First-principles data

Within r2SCAN, cubic BiNa3Se4 [I-43m] is found to have a bulk modulus K of 22 GPa.

Within PET-OMat-S (machine-learned potential), tetragonal Y2SrSi2 [P4mm] is found to have a bulk modulus K of 29 GPa.

In5P4Sb [I-4] was studied in MACE-MPA-0 (machine-learned potential), where its bulk modulus K equals 62 GPa.

trigonal ordered AlSe0.75S0.25 [P3m1] was studied in PBE+D3(BJ), where its bulk modulus K equals 32 GPa.